Computed values

compound; space group; case; theory; remark; result
Pd-Au-Al compound Pd₆Au₅Al; Immm, orthorhombic; (0 0 1) surface plane, 18.7 Å thick film; PBEsol; -; work function Φ 5.3 eV
titanium tantalum vanadium silicide TiTa₂VSi₈; C2, monoclinic; neutral H interstitial defect (Hᵢ), 36 atoms per supercell; HSE06; -; electronic density of states near the Fermi level (within about 0.4 eV) 0.325 states/eV per atom
zinc-blende SnC; F-43m; -; PBEsol; -; ΔE_mix vs. Fd3̄m Sn and Fd3̄m C 752.7 meV/atom
Mg-Rh-Bi compound Mg₆RhBi₂; P6̄2m, hexagonal; (101̄0) surface plane, 7.0 Å thick film; r²SCAN; -; electronic density of states near the Fermi level (within about 0.2 eV) 0.204 states/eV per atom
Cu₃AsS₄; P4̄3m, cubic; substitutional Li on the Cu site (Li_Cu), substitution level 1/12; HSE03; -; electronic density of states near the Fermi level (within about 0.4 eV) 0.182 states/eV per atom
cubic scandium fluoride; -; substitutional Sn on the Sc site (Sn_Sc), substitution level 1/8; PBEsol; doubtful; "net magnetic moment of the simulation cell (spin only) 0.481 Bohr magnetons; maximum local spin moment 0.128 Bohr magnetons"
awaruite (Ni₃Fe); -; substitutional Mn on the Ni site (Mn_Ni), substitution level 1/24; BEEF-vdW; doubtful: it includes the strain energy of another functional's geometry; substitutional energy 0.3 eV
Li5CuO4; C2/m; -; PBE0; -; "calculated largest energy gap near the Fermi level 3.510 eV; calculated occupied-unoccupied gap 3.510 eV"